Calculated properties

We ran r2SCAN on HfTi2AlC (P4/mmm, no. 123) (remark: metallic, and in good metals electrons carry most of the heat) and found that its bulk over shear modulus is 1.68, its longitudinal sound speed is 6.53 km/s, its transverse sound speed is 3.76 km/s, its mean sound speed is 4.17 km/s, its Debye temperature is 498 K and its minimum lattice thermal conductivity is 1.3 W/(m K).

We ran r2SCAN on RhIr5B4 (C2/m, no. 12) (remark: metallic, and in good metals electrons carry most of the heat) and found that its bulk over shear modulus is 3.02, its longitudinal sound speed is 5.27 km/s, its transverse sound speed is 2.53 km/s, its mean sound speed is 2.84 km/s, its Debye temperature is 373 K and its minimum lattice thermal conductivity is 1.1 W/(m K).

When AgGaAl14 (Amm2, no. 38) is calculated with r2SCAN (remark: metallic, and in good metals electrons carry most of the heat), the bulk over shear modulus is 2.80, the longitudinal sound speed is 6.10 km/s, the transverse sound speed is 3.00 km/s, the mean sound speed is 3.37 km/s, the Debye temperature is 397 K and the minimum lattice thermal conductivity is 1.1 W/(m K).

We ran r2SCAN on La4MgIn3 (I4/mmm) (remark: metallic, and in good metals electrons carry most of the heat) and found that its bulk over shear modulus is 2.28, its longitudinal sound speed is 3.46 km/s, its transverse sound speed is 1.82 km/s, its mean sound speed is 2.04 km/s, its Debye temperature is 193 K and its minimum lattice thermal conductivity is 0.40 W/(m K).

We ran r2SCAN on V5MoGe2 (P-4m2) (remark: metallic, and in good metals electrons carry most of the heat) and found that its bulk over shear modulus is 2.20, its longitudinal sound speed is 6.63 km/s, its transverse sound speed is 3.52 km/s, its mean sound speed is 3.94 km/s, its Debye temperature is 492 K and its minimum lattice thermal conductivity is 1.3 W/(m K).

When Ni2PtZn4 (I4/mmm, no. 139) is calculated with r2SCAN (remark: metallic, and in good metals electrons carry most of the heat), the bulk over shear modulus is 2.63, the longitudinal sound speed is 4.79 km/s, the transverse sound speed is 2.41 km/s, the mean sound speed is 2.70 km/s, the Debye temperature is 334 K and the minimum lattice thermal conductivity is 0.92 W/(m K).

We ran r2SCAN+rVV10 on Ba3SnTe4 (P4/mmm, no. 123) and found that its bulk over shear modulus is 1.85, its longitudinal sound speed is 3.34 km/s, its transverse sound speed is 1.87 km/s, its mean sound speed is 2.08 km/s, its Debye temperature is 180 K and its minimum lattice thermal conductivity is 0.33 W/(m K).

When YZr2Fe9 (R-3m, no. 166) is calculated with r2SCAN (remark: metallic, and in good metals electrons carry most of the heat), the bulk over shear modulus is 1.77, the longitudinal sound speed is 5.78 km/s, the transverse sound speed is 3.28 km/s, the mean sound speed is 3.65 km/s, the Debye temperature is 443 K and the minimum lattice thermal conductivity is 1.1 W/(m K).

We ran r2SCAN on Ba2MgAu6Si (R-3m, no. 166) (remark: metallic, and in good metals electrons carry most of the heat) and found that its bulk over shear modulus is 3.32, its longitudinal sound speed is 3.04 km/s, its transverse sound speed is 1.41 km/s, its mean sound speed is 1.58 km/s, its Debye temperature is 163 K and its minimum lattice thermal conductivity is 0.39 W/(m K).

We ran r2SCAN on LaPtAl (P-62m, no. 189) (remark: metallic, and in good metals electrons carry most of the heat) and found that its bulk over shear modulus is 2.77, its longitudinal sound speed is 3.93 km/s, its transverse sound speed is 1.94 km/s, its mean sound speed is 2.18 km/s, its Debye temperature is 232 K and its minimum lattice thermal conductivity is 0.56 W/(m K).

We ran r2SCAN on LiSr4B3N6 (Im-3m) and found that its bulk over shear modulus is 1.86, its longitudinal sound speed is 5.98 km/s, its transverse sound speed is 3.35 km/s, its mean sound speed is 3.73 km/s, its Debye temperature is 453 K and its minimum lattice thermal conductivity is 1.2 W/(m K).

We ran r2SCAN on Sc3ON2 (Immm, no. 71) (remark: metallic, and in good metals electrons carry most of the heat) and found that its bulk over shear modulus is 1.31, its longitudinal sound speed is 9.71 km/s, its transverse sound speed is 5.97 km/s, its mean sound speed is 6.59 km/s, its Debye temperature is 876 K and its minimum lattice thermal conductivity is 2.4 W/(m K).

We ran r2SCAN on Sc2Se3 (scandium sesquiselenide) (Immm, no. 71) and found that its bulk over shear modulus is 1.48, its longitudinal sound speed is 4.73 km/s, its transverse sound speed is 2.82 km/s, its mean sound speed is 3.12 km/s, its Debye temperature is 320 K and its minimum lattice thermal conductivity is 0.68 W/(m K).

We ran r2SCAN on Y2MgPdO6 (P21/c, no. 14) and found that its bulk over shear modulus is 2.10, its longitudinal sound speed is 6.98 km/s, its transverse sound speed is 3.77 km/s, its mean sound speed is 4.20 km/s, its Debye temperature is 556 K and its minimum lattice thermal conductivity is 1.6 W/(m K).

We ran r2SCAN on Mg3NiCu2 (Cmmm, no. 65) (remark: metallic, and in good metals electrons carry most of the heat) and found that its bulk over shear modulus is 2.29, its longitudinal sound speed is 5.19 km/s, its transverse sound speed is 2.73 km/s, its mean sound speed is 3.05 km/s, its Debye temperature is 371 K and its minimum lattice thermal conductivity is 0.99 W/(m K).

We ran r2SCAN+U on AgVO(AsO4) (C2/c, no. 15) and found that its bulk over shear modulus is 2.36, its longitudinal sound speed is 5.81 km/s, its transverse sound speed is 3.02 km/s, its mean sound speed is 3.38 km/s, its Debye temperature is 441 K and its minimum lattice thermal conductivity is 1.3 W/(m K).

When Ca5MgSe6 (C2/m) is calculated with r2SCAN+rVV10, the bulk over shear modulus is 1.49, the longitudinal sound speed is 5.21 km/s, the transverse sound speed is 3.10 km/s, the mean sound speed is 3.43 km/s, the Debye temperature is 350 K and the minimum lattice thermal conductivity is 0.75 W/(m K).

We ran r2SCAN on Pt3Si2 (Cmcm, no. 63) (remark: metallic, and in good metals electrons carry most of the heat) and found that its bulk over shear modulus is 3.33, its longitudinal sound speed is 4.64 km/s, its transverse sound speed is 2.15 km/s, its mean sound speed is 2.42 km/s, its Debye temperature is 292 K and its minimum lattice thermal conductivity is 0.82 W/(m K).

When LaCo4Ge4 (I4/m, no. 87) is calculated with r2SCAN (remark: metallic, and in good metals electrons carry most of the heat), the bulk over shear modulus is 2.27, the longitudinal sound speed is 4.80 km/s, the transverse sound speed is 2.53 km/s, the mean sound speed is 2.83 km/s, the Debye temperature is 337 K and the minimum lattice thermal conductivity is 0.88 W/(m K).

We ran r2SCAN+rVV10 on OsOF4 (P21/c) and found that its bulk over shear modulus is 1.69, its longitudinal sound speed is 2.43 km/s, its transverse sound speed is 1.40 km/s, its mean sound speed is 1.55 km/s, its Debye temperature is 195 K and its minimum lattice thermal conductivity is 0.52 W/(m K).

We ran r2SCAN+rVV10 on InSn2Sb3 (I4/mmm) (remark: metallic, and in good metals electrons carry most of the heat) and found that its bulk over shear modulus is 2.11, its longitudinal sound speed is 3.74 km/s, its transverse sound speed is 2.01 km/s, its mean sound speed is 2.25 km/s, its Debye temperature is 220 K and its minimum lattice thermal conductivity is 0.47 W/(m K).

When ZnC6H2O4N2·2H2O (P-1, no. 2) is calculated with r2SCAN+rVV10, the bulk over shear modulus is 2.12, the longitudinal sound speed is 4.77 km/s, the transverse sound speed is 2.57 km/s, the mean sound speed is 2.87 km/s, the Debye temperature is 409 K and the minimum lattice thermal conductivity is 1.3 W/(m K).

When SrMg3(CO3)4 (R32, no. 155) is calculated with r2SCAN, the bulk over shear modulus is 2.46, the longitudinal sound speed is 7.13 km/s, the transverse sound speed is 3.66 km/s, the mean sound speed is 4.10 km/s, the Debye temperature is 558 K and the minimum lattice thermal conductivity is 1.7 W/(m K).

When La2B8O15 (P2/c, no. 13) is calculated with r2SCAN, the bulk over shear modulus is 1.53, the longitudinal sound speed is 8.76 km/s, the transverse sound speed is 5.17 km/s, the mean sound speed is 5.73 km/s, the Debye temperature is 830 K and the minimum lattice thermal conductivity is 2.5 W/(m K).